DFT results

| Crystal | Symmetry | Case | Theory | Electronic density of states near the Fermi level (within about 0.4 eV) [states/eV per atom] |
|---|---|---|---|---|
| Sc4SbTe3 | Cmmm | neutral Sb vacancy, 32-atom cell | HSE12s | 0.479 |
| NbMoN | P3m1 | Sn substituting for Nb, 1 in 9 | DFT (PBEsol) | 0.599 |
| monoclinic Pd2As | Cc, #9 | - | DFT (PBEsol) | 0.351 |
| orthorhombic Ba4PdZn3 | Pmm2, #25 | neutral vacant palladium site, 32-atom cell | r2SCAN meta-GGA | 0.885 |